Computed values

compound; space group; case; functional; remark; result
Te4O9; R-3, no. 148; Mg replacing Te (6-fold site), on 1 of 8 sublattice sites; SOGGA11; doubtful: it includes the strain energy of another functional's geometry; energy of substitution 3.40 eV
In2Ga4Te3S3; -; Sb replacing Te (next to 3 Ga) in a sheet, on 1 of 9 sublattice sites; DFT-HSE06; doubtful: the k-mesh, or the interpolation on it, may be too coarse; work function Φ 5.40 eV
Ta2WMo2; Fmm2, no. 42; neutral missing Ta atom (next to 4 Mo and 4 Ta), 35-atom supercell, referenced to the pure elements; DFT-HSE06; doubtful: it includes the strain energy of another functional's geometry; E_f 4.26 eV
(100)-oriented InAlS2 surface; C2, no. 5; 15.0 Å thin film; HSEsol; doubtful: it includes the strain energy of another functional's geometry; surface energy per unit area 0.08 J m⁻²
(010)-oriented YScInN3 surface; Pmmn, no. 59; 9.4 Å thin film; DFT-r2SCAN; -; computed direct band gap 1.832 eV
CaCu2P2; P4/nmm; neutral Cu vacancy (4-fold site), 30-atom cell, from the pure elements; r2SCAN-L; doubtful: it includes the strain energy of another functional's geometry; E_f 0.79 eV
CdZn2Se3; -; sheet; DFT-PBEsol; -; CBM depth below vacuum 3.78 eV
(11-20)-oriented Be2Hf surface; P6/mmm, no. 191; 15.1 Å thin film; optB86b-vdW; -; electronic DOS in a window of about ±0.2 eV centered on the Fermi energy 0.827 states/eV per atom
Ni8Zr7Ti; I4/mmm, no. 139; -; DFT-PBEsol; -; "electronic DOS in a window of about ±0.4 eV centered on the Fermi energy 1.049 states/eV per atom; spin polarisation near the Fermi level 0.72 %; highest spin magnetic moment among all atomic sites 0.689 μB; alloy formation enthalpy from the I4/mmm parent compounds NiTi and NiZr 18.98 meV/atom"
Rb2KAt3; P-3m1; neutral At vacancy (next to 3 K and 3 Rb), 24-atom cell, from the pure elements; AM05; doubtful: it includes the strain energy of another functional's geometry; E_f 3.27 eV
(010)-oriented Mg2CdZnSe4 surface; Cm, no. 8; 4.2 Å thin film; HISS; doubtful: it includes the strain energy of another functional's geometry; surface energy per unit area 0.35 J m⁻²
KHgS; C2/m, no. 12; -; PBE0@PBE; -; computed bandgap 2.32 eV